DFT results

rev-vdW-DF2 gives substitutional Sn at the Ti site 5.1 Å below the Si/Ti-terminated Ti5Si3(0001) surface (remark: this method missed its lab check on pure metals) a Sn-for-Ti substitution energy vs. α-Sn(s) and Ti(s) of 2.03 eV. r2SCAN predicts that Hf_Ru in a-Ru70Ta30 (mean over sites) (remark: not checked against measurements; a learned potential made the glass) has an E_sub (vs. bulk Hf and bulk Ru) of -0.09 eV. rev-vdW-DF2 gives Ir in place of one Si atom in the top plane of the Si-terminated hexagonal MoSi2(10-11) surface (remark: this method missed its lab check on pure metals; metastable, as a structure with a displaced host atom lies lower) a substitution energy of Ir for Si relative to bulk Ir and bulk Si of 1.50 eV and an energy change on moving the impurity to this site from an equivalent site 4.5 Å below the surface of -0.26 eV. r2SCAN+rVV10 on rescaled rev-vdW-DF2 geometries gives Sc in place of one Zr atom 4.3 Å below the Si-terminated ZrSi2(021) surface (axes c < a < b) (remark: the same calculation in rev-vdW-DF2 missed its lab check on pure metals) a substitution energy of Sc for Zr relative to bulk Sc and bulk Zr of 0.46 eV and an energy change on moving the impurity to this site from an equivalent site 4.6 Å below the surface of 0.05 eV. r2SCAN+rVV10 on rescaled rev-vdW-DF2 geometries gives a single Ni_N substitution 4.3 Å below the (100) surface of TiN (remark: the same calculation in rev-vdW-DF2 missed its lab check on pure metals) a substitution energy (Ni taken from ferromagnetic solid Ni, N returned to gaseous NH3 minus 3/2 H2) of 4.80 eV. r2SCAN+rVV10 on rescaled rev-vdW-DF2 geometries predicts that Si-terminated Mo3Si(110) with one Mo atom 2.4 Å below the surface replaced by Pd (remark: the same calculation in rev-vdW-DF2 missed its lab check on pure metals) has a substitution energy of Pd for Mo relative to bulk Pd and bulk Mo of 0.98 eV and an energy change on moving the impurity to this site from an equivalent site 4.1 Å below the surface of -0.42 eV. RPBE on r2SCAN geometries gives Hf_Ni in a-Ni55W45 (mean over sites) (remark: not checked against measurements; a learned potential made the glass) an E_sub (vs. bulk Hf and bulk Ni) of 0.33 eV. rev-vdW-DF2 gives Hf in place of one Si atom 5.4 Å below the Sc-terminated ScSi(010) surface (axes c < a < b) (remark: this method missed its lab check on pure metals; run without spin, though it may be magnetic) a substitution energy of Hf for Si relative to bulk Hf and bulk Si of 3.73 eV. PBEsol on r2SCAN geometries predicts that In_Ru in a-Ru80P20 (mean over sites) (remark: not checked against measurements; a learned potential made the glass) has an E_sub (vs. bulk In and bulk Ru) of 0.34 eV. RPBE on rescaled rev-vdW-DF2 geometries gives In substituted for one N atom 4.8 Å below the N-terminated ε-TaN(10-11) surface (remark: the same calculation in rev-vdW-DF2 missed its lab check on pure metals; metastable, as a structure with a displaced host atom lies over 1 eV lower) a substitution energy of In for N, In from gaseous InH3 minus 3/2 H2, N returned to gaseous NH3 minus 3/2 H2 of 8.41 eV. r2SCAN+rVV10 on rescaled rev-vdW-DF2 geometries predicts that one niobium atom incorporated in delta-phase Ni2Si at the silicon lattice site 3.5 Å below the (100) surface terminated by nickel (axes b < a < c) (remark: the same calculation in rev-vdW-DF2 missed its lab check on pure metals; the clean slab may be magnetic; metastable, as a structure with a displaced host atom lies lower) has a substitution energy of Nb for Si relative to bulk Nb and bulk Si of 1.98 eV. rev-vdW-DF2 gives one hydrogen atom incorporated on the aluminum sublattice in the outermost plane of the aluminum-terminated (100) face of NiAl (H sits at the side of the vacancy, whose formation is included) (remark: this method missed its lab check on pure metals; the clean slab may be magnetic; metastable, as the impurity lies lower away from the site) an E_sub(H_Al), references ½ H2 gas and solid Al of 0.78 eV.